GGA-PBEsol predicts that TiNbVW in F4̄3m has a lowest optical phonon at the zone centre (negative if imaginary) of 166.6 cm⁻¹, an electron-phonon coupling constant λ of 1.099 and an electrons' mean free path at 300 K of 1.899 nm.

r²SCAN predicts that MgSnF₆ in Fm3̄m has an electron effective mass of 0.63 m_e.

SCAN gives NbMoPd in P4/nmm a density of states within about 0.2 eV of the Fermi level of 0.609 states/eV per atom.

DFT-LDA predicts that Ni₂InSn in P6̄m2 has a density of states within about 0.4 eV of the Fermi level of 0.498 states/eV per atom.

HSE gives HfRu₄Pt in F4̄3m a lowest optical phonon at the zone centre (negative if imaginary) of -106.5 cm⁻¹.

DFT-LDA gives AgAlCl3Br in P1 a volume of 26 Å³/atom.

PBEsol+SOC predicts that LaAuCo₂ in R3m has a calculated band gap of 0.0 eV.

GGA-PBEsol gives Ba2YAlO5 in Imma (remark: doubtful) a hole mass (harmonic mean over directions) of 0.794 m_e.

PET-OMAD-S (machine-learned potential) predicts that SrPb3S4 in Pm-3m has a shear modulus (Hill average) of 27.15 GPa, a Young's modulus (Hill average) of 69.70 GPa, a highest zone-centre vibration of the computed cell of 204.4 cm⁻¹, an energy of mixing from PbS and SrS in the Fm-3m structure of -14.02 meV/atom, a Poisson's ratio (Hill average) of 0.283 and a longitudinal speed of sound in a polycrystal of 3.663 km/s.

GW (G₀W₀@r2SCAN) gives AgInGeO₄ in I4̄ a calculated band gap of 2.4 eV.

optPBE-vdW gives VHf2NbC4 in Cmmm (on the lattice of VTa2NbC4) a density of states within about 0.2 eV of the Fermi level of 0.385 states/eV per atom.

r2SCAN+rVV10 predicts that AgHg₂AlSe₃S in Cm has a hole mass (harmonic mean over directions) of 0.812 m_e.

HSE predicts that NaHg₂AlS₄ in I4̄2m (remark: without LO-TO splitting) has a highest zone-center phonon of 438 cm-1.

r²SCAN predicts that Sc₂SiS in R3̄m has a lowest optical phonon at the zone centre (negative if imaginary) of 186.9 cm⁻¹.

HSE predicts that Ni₂AgAl₃ in Cmmm has a formation energy of -0.4 eV/atom.

HSE12 predicts that TiNbZn₂ in P4/mmm ([100] axis strained uniaxially by +2%) has a calculated band gap of 0.0 eV.

r²SCAN predicts that ScInAl₂N₄ in P4̄m2 (+2.4% (100) biaxial strain) (remark: without LO-TO splitting) has a highest zone-center phonon of 737 cm-1.

PET-MAD-S 1.6 (machine-learned potential) predicts that KNa₂VO₄ in I4̄2m has a lowest optical phonon at the zone centre (negative if imaginary) of 120.4 cm⁻¹.

HSE gives RuTiAl in I4mm (shear strain of +4.5% between the [110] and [001] directions) a magnetic moment of 0.3 μB/atom.

r²SCAN predicts that Zr₂Nb₄C₃ in P3̄m1 (constrained to the Ti₂Nb₄C₃ lattice) has a density of states within about 0.2 eV of the Fermi level of 0.643 states/eV per atom.

OFR2 gives FeAgO4 in I-4 (on the lattice of RuAgO4) a density of states within about 0.2 eV of the Fermi level of 0.587 states/eV per atom, a spin polarisation near the Fermi level of 85.65 % and a largest spin moment on one atom of 0.789 μB.

HSE12s gives MgSc2C in R-3m (on the lattice of MgSc2O) a density of states within about 0.2 eV of the Fermi level of 0.472 states/eV per atom and a mean Fermi velocity of 2.879 10⁵ m/s.

GGA-PBEsol gives Y2SiMoO8 in I-4 (+2.4% biaxial strain in the (001) plane, other dimensions held) a lowest optical phonon at the zone centre (negative if imaginary) of 97.09 cm⁻¹, a mean electronic relative permittivity of 4.716, a long-wavelength refractive index (mean over directions) of 2.172 and a birefringence (extraordinary less ordinary index) of -0.096.

vdW-DF gives CrMo2Ir6Zn3 in Cmmm a density of states within about 0.4 eV of the Fermi level of 0.590 states/eV per atom.